Calculated properties

According to PBEsol, In6Te2S (#12) has a D(E) averaged from about 0.2 eV below to about 0.2 eV above E_F of 0.323 states/eV per atom.